Relaxed structures from a DFT study of Ag on Si's site at the 30° Shockley partial in Si (Fd-3m)

They can include metastable forms and reference structures, such as a clean host or a free molecule. Learned potentials proposed many of the starting structures, and made any amorphous part.

The defect in the perfect supercell (AgSi575, charge -1), relaxed in r2SCAN:
576
Lattice="20.0042 -18.8602 0 20.0042 18.8602 0 0 0 15.3993" pbc="T T T"
Si 22.221 -15.723 0
Si 22.224 -13.366 0.004
Si 17.779 -12.578 -0.001
Si 24.445 -12.578 0.008
Si 17.781 -10.22 0.002
Si 24.446 -10.221 0.013
Si 20.004 -9.433 0.005
Si 26.665 -9.43 0.018
Si 13.337 -7.074 0
Si 20 -7.076 0.007
Si 15.558 -6.289 0.003
Si 22.221 -6.289 0.011
Si 15.558 -3.931 0.004
Si 22.223 -3.931 0.006
Si 28.879 -3.93 0.004
Si 11.113 -3.143 0.001
Si 17.781 -3.147 0.005
Si 24.445 -3.144 0.005
Si 11.113 -0.785 0.003
Si 17.782 -0.79 0.005
Si 24.447 -0.787 0.002
Si 6.666 -0.001 0.001
Si 13.336 0.001 0.005
Si 20.004 -0.003 0.004
Si 6.666 2.356 0.004
Si 13.336 2.358 0.008
Si 20.005 2.354 0.003
Si 8.888 3.14 0.008
Si 15.562 3.137 0.006
Si 22.227 3.142 0
Si 8.889 5.496 0.011
Si 15.563 5.492 0.009
Si 22.228 5.499 -0.001
Si 11.11 6.28 0.016
Si 17.785 6.282 0.003
Si 11.116 8.633 0.023
Si 17.786 8.638 0
Si 13.333 11.62 0
Si 26.6 -7.074 0.051
Si 28.792 -6.285 0.077
Si 13.37 9.324 0.064
Si 18.887 -15.725 1.92
Si 18.89 -13.366 1.924
Si 25.56 -13.362 1.933
Si 14.446 -12.578 1.92
Si 21.112 -12.579 1.928
Si 14.447 -10.22 1.923
Si 21.113 -10.221 1.932
Si 27.781 -10.218 1.941
Si 10.004 -9.431 1.92
Si 16.67 -9.433 1.927
Si 23.333 -9.433 1.938
Si 10.005 -7.073 1.921
Si 16.668 -7.075 1.929
Si 29.992 -7.078 1.946
Si 12.226 -6.287 1.924
Si 18.89 -6.29 1.932
Si 32.231 -6.336 1.876
Si 32.219 -3.969 1.86
Si 5.555 -3.929 1.919
Si 12.224 -3.93 1.926
Si 18.891 -3.933 1.931
Si 25.552 -3.929 1.933
Si 34.437 -3.167 1.891
Si 7.778 -3.143 1.923
Si 14.446 -3.144 1.928
Si 21.113 -3.146 1.931
Si 27.776 -3.14 1.927
Si 1.105 -0.792 1.916
Si 7.778 -0.786 1.926
Si 14.447 -0.787 1.93
Si 21.114 -0.789 1.929
Si 27.778 -0.784 1.925
Si 34.442 -0.806 1.902
Si 3.328 -0.004 1.921
Si 10.001 -0.002 1.929
Si 16.671 -0.004 1.93
Si 23.337 -0.002 1.927
Si 30.003 -0.004 1.906
Si 36.664 -0.014 1.909
Si 36.669 2.346 1.915
Si 3.331 2.354 1.925
Si 10.001 2.355 1.933
Si 16.671 2.352 1.933
Si 23.338 2.356 1.925
Si 30.003 2.354 1.914
Si 5.554 3.141 1.929
Si 12.224 3.139 1.936
Si 18.893 3.14 1.928
Si 25.56 3.143 1.921
Si 32.228 3.136 1.912
Si 12.226 5.494 1.941
Si 18.895 5.497 1.928
Si 25.561 5.5 1.92
Si 32.229 5.495 1.917
Si 7.778 6.285 1.936
Si 21.117 6.285 1.924
Si 27.784 6.288 1.918
Si 21.118 8.642 1.922
Si 27.785 8.645 1.919
Si 10 9.425 1.944
Si 16.674 9.418 1.928
Si 23.34 9.43 1.92
Si 16.663 11.778 1.898
Si 23.342 11.787 1.918
Si 18.888 12.563 1.914
Si 25.563 12.575 1.919
Si 18.876 14.921 1.902
Si 21.102 15.71 1.912
Si 23.306 -7.075 1.953
Si 25.514 -6.287 1.967
Si 14.464 6.237 1.958
Si 14.473 8.576 1.976
Si 20.001 -16.508 3.845
Si 22.224 -15.72 3.85
Si 15.557 -13.366 3.845
Si 17.779 -12.579 3.849
Si 11.114 -10.218 3.845
Si 13.336 -9.432 3.848
Si 13.335 -7.074 3.85
Si 8.896 -6.286 3.845
Si 8.891 -3.929 3.848
Si 28.893 -3.935 3.846
Si 35.552 -3.94 3.822
Si 31.122 -3.167 3.802
Si 4.441 -3.144 3.843
Si 4.443 -0.787 3.846
Si 31.115 -0.803 3.824
Si 37.779 -0.794 3.835
Si 26.67 0.001 3.85
Si 33.337 -0.012 3.829
Si 33.337 2.347 3.836
Si 26.671 2.358 3.847
Si 22.226 3.142 3.849
Si 28.894 3.144 3.839
Si 35.56 3.135 3.84
Si 22.228 5.499 3.847
Si 28.894 5.501 3.842
Si 24.45 6.287 3.845
Si 31.118 6.284 3.842
Si 24.453 8.644 3.844
Si 20.008 9.427 3.848
Si 26.674 9.434 3.842
Si 13.324 11.78 3.835
Si 20.006 11.785 3.838
Si 26.679 11.79 3.841
Si 15.551 12.561 3.825
Si 22.229 12.572 3.841
Si 22.221 14.929 3.837
Si 17.772 15.707 3.831
Si 19.998 18.854 3.841
Si 22.226 -13.362 3.853
Si 24.449 -12.575 3.858
Si 17.78 -10.221 3.852
Si 24.449 -10.217 3.862
Si 20.002 -9.434 3.857
Si 26.672 -9.431 3.867
Si 19.991 -7.077 3.864
Si 26.668 -7.073 3.869
Si 15.557 -6.288 3.853
Si 22.208 -6.289 3.874
Si 28.895 -6.293 3.876
Si 15.556 -3.931 3.854
Si 22.222 -3.931 3.858
Si 11.113 -3.143 3.851
Si 17.779 -3.147 3.855
Si 24.445 -3.143 3.857
Si 11.113 -0.786 3.854
Si 17.781 -0.791 3.855
Si 24.447 -0.786 3.853
Si 6.666 0 3.85
Si 13.336 -0.002 3.857
Si 20.003 -0.003 3.853
Si 6.668 2.357 3.854
Si 13.337 2.354 3.861
Si 20.004 2.354 3.853
Si 8.89 3.144 3.858
Si 15.566 3.122 3.869
Si 8.892 5.501 3.862
Si 15.57 5.471 3.878
Si 11.115 6.286 3.865
Si 17.785 6.28 3.855
Si 11.113 8.643 3.869
Si 17.787 8.639 3.852
Si 13.34 9.42 3.864
Si 32.225 -3.935 5.743
Si 18.891 -15.72 5.77
Si 18.893 -13.363 5.774
Si 25.564 -13.357 5.783
Si 14.446 -12.577 5.769
Si 21.116 -12.575 5.778
Si 14.447 -10.22 5.773
Si 21.117 -10.218 5.782
Si 27.788 -10.212 5.793
Si 10.003 -9.43 5.769
Si 16.669 -9.433 5.777
Si 23.34 -9.431 5.787
Si 10.003 -7.072 5.771
Si 16.663 -7.076 5.78
Si 23.341 -7.073 5.79
Si 30.01 -7.068 5.806
Si 12.225 -6.287 5.775
Si 18.883 -6.29 5.786
Si 25.567 -6.289 5.797
Si 32.237 -6.293 5.775
Si 5.557 -3.928 5.768
Si 12.224 -3.93 5.777
Si 18.889 -3.933 5.78
Si 25.562 -3.931 5.779
Si 34.449 -3.152 5.752
Si 7.779 -3.141 5.772
Si 14.446 -3.144 5.78
Si 21.111 -3.145 5.781
Si 27.787 -3.147 5.775
Si 1.11 -0.788 5.766
Si 7.78 -0.784 5.775
Si 14.446 -0.787 5.783
Si 21.113 -0.788 5.779
Si 27.783 -0.789 5.771
Si 34.448 -0.793 5.757
Si 3.332 0 5.771
Si 10.002 0.002 5.779
Si 16.672 -0.011 5.785
Si 23.334 0 5.776
Si 30.008 -0.008 5.752
Si 36.671 -0.006 5.762
Si 16.675 2.342 5.79
Si 3.334 2.357 5.775
Si 10.003 2.36 5.783
Si 23.337 2.358 5.774
Si 30.005 2.353 5.76
Si 36.673 2.352 5.766
Si 5.557 3.145 5.779
Si 12.226 3.146 5.786
Si 18.895 3.138 5.779
Si 25.558 3.146 5.77
Si 32.228 3.139 5.761
Si 12.226 5.504 5.791
Si 18.898 5.495 5.777
Si 25.561 5.503 5.77
Si 32.228 5.497 5.766
Si 7.782 6.29 5.787
Si 14.451 6.286 5.788
Si 21.119 6.284 5.773
Si 27.781 6.295 5.763
Si 14.447 8.646 5.794
Si 21.122 8.641 5.771
Si 27.784 8.65 5.766
Si 10.008 9.433 5.798
Si 16.672 9.428 5.774
Si 23.343 9.43 5.769
Si 16.668 11.787 5.755
Si 23.354 11.788 5.759
Si 18.894 12.57 5.761
Si 25.571 12.575 5.765
Si 18.89 14.928 5.758
Si 21.113 15.715 5.764
Si 20.005 -16.503 7.695
Si 22.228 -15.716 7.7
Si 15.559 -13.362 7.695
Si 22.231 -13.358 7.703
Si 17.782 -12.576 7.699
Si 24.454 -12.57 7.709
Si 11.114 -10.217 7.694
Si 17.782 -10.218 7.702
Si 24.457 -10.212 7.712
Si 13.336 -9.431 7.698
Si 20.005 -9.432 7.706
Si 26.681 -9.425 7.721
Si 13.333 -7.074 7.701
Si 20.003 -7.075 7.706
Si 26.687 -7.067 7.725
Si 8.893 -6.286 7.697
Si 15.554 -6.289 7.705
Si 22.225 -6.289 7.711
Si 28.917 -6.285 7.748
Si 8.89 -3.928 7.698
Si 15.557 -3.931 7.704
Si 22.224 -3.931 7.704
Si 28.898 -3.928 7.703
Si 35.563 -3.93 7.68
Si 4.447 -3.141 7.693
Si 11.113 -3.141 7.702
Si 17.78 -3.149 7.707
Si 24.446 -3.144 7.701
Si 31.122 -3.144 7.673
Si 4.447 -0.783 7.696
Si 11.113 -0.783 7.705
Si 17.783 -0.794 7.708
Si 24.447 -0.786 7.698
Si 31.115 -0.784 7.68
Si 37.786 -0.788 7.688
Si 0 -0.001 7.692
Si 6.67 0.004 7.7
Si 13.335 0.004 7.707
Si 20.003 -0.003 7.704
Si 26.668 0.001 7.693
Si 33.34 -0.002 7.683
Si 6.671 2.362 7.704
Si 13.335 2.363 7.712
Si 20.006 2.354 7.703
Si 26.67 2.359 7.692
Si 33.339 2.355 7.687
Si 15.561 3.141 7.707
Si 22.228 3.142 7.7
Si 35.562 3.141 7.691
Si 8.893 3.15 7.708
Si 28.888 3.159 7.675
Si 8.896 5.509 7.714
Si 15.562 5.499 7.71
Si 22.23 5.5 7.698
Si 28.891 5.512 7.684
Si 11.119 6.298 7.718
Si 17.786 6.284 7.7
Si 24.451 6.288 7.696
Si 31.117 6.287 7.691
Si 17.788 8.641 7.697
Si 24.453 8.645 7.694
Si 11.12 8.657 7.727
Si 13.344 9.441 7.724
Si 20.011 9.429 7.693
Si 26.675 9.432 7.694
Si 13.339 11.801 7.714
Si 20.036 11.787 7.671
Si 26.675 11.789 7.694
Si 15.569 12.572 7.686
Si 22.249 12.574 7.68
Si 22.23 14.932 7.688
Si 17.782 15.715 7.684
Si 18.893 -15.717 9.62
Si 18.895 -13.36 9.623
Si 25.569 -13.352 9.634
Si 14.448 -12.574 9.619
Si 21.118 -12.573 9.628
Si 14.448 -10.217 9.623
Si 21.12 -10.216 9.631
Si 27.798 -10.202 9.648
Si 10.003 -9.431 9.62
Si 16.67 -9.432 9.626
Si 23.344 -9.429 9.637
Si 10.002 -7.073 9.622
Si 16.669 -7.075 9.628
Si 23.339 -7.071 9.635
Si 12.224 -6.287 9.625
Si 18.891 -6.291 9.631
Si 25.562 -6.285 9.643
Si 5.557 -3.927 9.62
Si 12.223 -3.929 9.626
Si 18.893 -3.934 9.63
Si 25.556 -3.927 9.625
Si 32.228 -3.916 9.603
Si 7.779 -3.14 9.623
Si 14.446 -3.144 9.629
Si 21.114 -3.146 9.629
Si 27.776 -3.14 9.623
Si 34.455 -3.142 9.605
Si 1.115 -0.783 9.617
Si 7.781 -0.782 9.626
Si 14.447 -0.786 9.63
Si 21.115 -0.788 9.628
Si 27.778 -0.78 9.617
Si 34.452 -0.785 9.608
Si 3.337 0.004 9.621
Si 10.003 0.006 9.629
Si 16.67 -0.004 9.63
Si 23.337 -0.001 9.625
Si 29.988 0.041 9.582
Si 36.675 0 9.613
Si 3.338 2.362 9.625
Si 10.005 2.365 9.634
Si 16.672 2.353 9.63
Si 23.339 2.356 9.624
Si 29.995 2.386 9.597
Si 36.675 2.357 9.616
Si 18.894 3.141 9.627
Si 25.561 3.144 9.62
Si 32.227 3.145 9.611
Si 5.561 3.15 9.629
Si 12.226 3.157 9.638
Si 12.228 5.519 9.647
Si 18.896 5.498 9.626
Si 25.562 5.501 9.62
Si 32.229 5.501 9.616
Si 7.788 6.299 9.64
Si 14.455 6.293 9.635
Si 21.118 6.286 9.623
Si 27.784 6.288 9.617
Si 21.12 8.643 9.62
Si 27.785 8.645 9.619
Si 16.682 9.43 9.621
Si 23.342 9.431 9.619
Si 16.743 11.786 9.573
Si 23.344 11.789 9.616
Si 18.945 12.575 9.591
Si 25.565 12.575 9.619
Si 18.9 14.932 9.608
Si 21.12 15.72 9.614
Si 30.022 -9.41 9.658
Si 30.04 -7.052 9.689
Si 32.275 -6.274 9.673
Si 14.454 8.654 9.651
Si 20.007 -16.501 11.546
Si 22.229 -15.714 11.549
Si 15.56 -13.36 11.544
Si 17.782 -12.575 11.548
Si 11.114 -10.218 11.545
Si 13.336 -9.432 11.548
Si 13.336 -7.074 11.549
Si 8.892 -6.286 11.547
Si 8.89 -3.928 11.548
Si 28.889 -3.916 11.546
Si 35.574 -3.929 11.526
Si 4.445 -3.141 11.545
Si 31.08 -3.049 11.473
Si 4.447 -0.783 11.547
Si 24.448 -0.786 11.55
Si 37.79 -0.783 11.538
Si 31.093 -0.719 11.498
Si 0.002 0.003 11.542
Si 26.67 0.002 11.545
Si 33.336 0.003 11.531
Si 26.671 2.359 11.544
Si 33.341 2.359 11.536
Si 22.227 3.142 11.549
Si 28.893 3.147 11.538
Si 35.563 3.144 11.541
Si 22.228 5.5 11.548
Si 28.894 5.503 11.542
Si 24.451 6.287 11.545
Si 31.118 6.285 11.543
Si 17.788 8.641 11.548
Si 24.452 8.644 11.544
Si 20.01 9.428 11.545
Si 26.674 9.431 11.544
Si 13.493 11.845 11.549
Si 20.014 11.786 11.539
Si 26.674 11.789 11.544
Si 15.67 12.576 11.486
Si 22.234 12.573 11.542
Si 22.227 14.932 11.542
Si 17.786 15.721 11.533
Si 22.232 -13.356 11.553
Si 24.454 -12.567 11.558
Si 17.783 -10.218 11.551
Si 24.462 -10.209 11.563
Si 20.006 -9.432 11.555
Si 26.686 -9.417 11.573
Si 20.003 -7.075 11.556
Si 26.686 -7.057 11.569
Si 15.558 -6.288 11.552
Si 22.224 -6.288 11.558
Si 28.918 -6.274 11.622
Si 15.558 -3.931 11.553
Si 22.225 -3.931 11.554
Si 11.113 -3.142 11.551
Si 17.781 -3.147 11.554
Si 24.447 -3.144 11.553
Si 11.113 -0.785 11.553
Si 17.782 -0.79 11.554
Si 6.67 0.006 11.551
Si 13.336 0.002 11.555
Si 20.004 -0.003 11.553
Si 6.673 2.365 11.554
Si 13.337 2.36 11.558
Si 20.005 2.355 11.552
Si 15.562 3.139 11.555
Si 8.896 3.158 11.558
Si 8.903 5.52 11.566
Si 15.563 5.494 11.555
Si 11.124 6.329 11.574
Si 17.785 6.284 11.55
Si 11.135 8.7 11.594
Si 13.367 9.488 11.579
Si 32.152 -3.876 13.329
Si 34.4 -3.17 13.427
Si 34.447 -0.805 13.45
Si 18.891 -15.719 13.47
Si 18.894 -13.361 13.473
Si 25.563 -13.358 13.483
Si 14.447 -12.577 13.47
Si 21.116 -12.575 13.477
Si 14.448 -10.219 13.473
Si 21.118 -10.217 13.48
Si 27.799 -10.207 13.499
Si 10.003 -9.431 13.47
Si 16.67 -9.433 13.476
Si 23.34 -9.429 13.485
Si 30.013 -9.374 13.522
Si 10.003 -7.073 13.472
Si 16.669 -7.075 13.477
Si 23.334 -7.071 13.484
Si 12.225 -6.287 13.474
Si 18.891 -6.29 13.48
Si 25.554 -6.286 13.49
Ag 32.229 -6.287 13.474
Si 5.556 -3.928 13.47
Si 12.224 -3.93 13.476
Si 18.892 -3.932 13.479
Si 25.556 -3.928 13.479
Si 7.779 -3.142 13.473
Si 14.447 -3.144 13.478
Si 21.114 -3.146 13.479
Si 27.777 -3.14 13.475
Si 1.109 -0.789 13.467
Si 7.78 -0.784 13.475
Si 14.447 -0.786 13.479
Si 21.115 -0.788 13.478
Si 27.779 -0.784 13.47
Si 3.331 -0.001 13.472
Si 10.002 0.003 13.478
Si 16.671 -0.004 13.479
Si 23.337 -0.001 13.475
Si 30.001 0.004 13.459
Si 36.666 -0.004 13.459
Si 3.334 2.356 13.474
Si 10.003 2.36 13.481
Si 16.672 2.352 13.48
Si 23.338 2.356 13.474
Si 30.002 2.359 13.465
Si 36.673 2.353 13.465
Si 5.556 3.145 13.478
Si 12.226 3.148 13.482
Si 18.894 3.14 13.477
Si 25.56 3.144 13.471
Si 32.227 3.139 13.463
Si 12.228 5.507 13.488
Si 18.895 5.497 13.476
Si 25.561 5.501 13.47
Si 32.229 5.497 13.467
Si 7.78 6.294 13.489
Si 14.456 6.28 13.48
Si 21.117 6.285 13.473
Si 27.783 6.288 13.468
Si 14.457 8.633 13.488
Si 21.119 8.643 13.471
Si 27.784 8.645 13.469
Si 16.678 9.424 13.474
Si 23.341 9.43 13.47
Si 16.684 11.781 13.46
Si 23.343 11.787 13.468
Si 18.901 12.567 13.468
Si 25.564 12.574 13.47
Si 18.888 14.925 13.461
Si 21.11 15.714 13.466
Si 29.93 -7.019 13.62
Si 31.112 -3.171 15.327
Si 19.998 -16.513 15.394
Si 15.557 -13.366 15.394
Si 11.114 -10.218 15.395
Si 13.337 -9.432 15.397
Si 8.892 -6.286 15.396
Si 35.517 -3.97 15.354
Si 8.89 -3.929 15.398
Si 4.442 -3.144 15.394
Si 4.443 -0.787 15.396
Si 31.106 -0.806 15.38
Si 37.771 -0.806 15.383
Si 26.67 0 15.397
Si 33.331 -0.019 15.375
Si 33.336 2.342 15.385
Si 26.67 2.357 15.395
Si 28.893 3.145 15.391
Si 35.558 3.135 15.39
Si 28.894 5.502 15.393
Si 24.45 6.286 15.395
Si 31.118 6.284 15.392
Si 24.451 8.644 15.395
Si 20.008 9.427 15.397
Si 26.674 9.431 15.394
Si 20.011 11.785 15.392
Si 26.674 11.788 15.394
Si 15.513 12.524 15.369
Si 22.231 12.572 15.393
Si 22.224 14.929 15.391
Si 17.744 15.691 15.375
Si 19.992 18.848 15.39
